[PET-OMat-S (machine-learned potential)] Ir5Ru9 (space group #156): elastic constant C44 = 118.3 GPa, Poisson's ratio νH in the Hill approximation = 0.284
[DFT (r2SCAN)] VMg2Br6 (space group #12), 2D slab, 2 ML: total magnetic moment per atom = 0.33 μ_B/atom
[r²SCAN+SOC] Pt8La2P (space group #8), neutral La_{Pt} center (site 2 of 5), 33-atom supercell, referenced to the pure elements (remark: doubtful: it includes the strain energy of another functional's geometry): defect formation enthalpy ΔHf = 2.32 eV
[DFT (r2SCAN)] AgY2Se (space group #63), (001) surface plane, thickness t = 4.1 Å: surface energy = 1.07 J m⁻²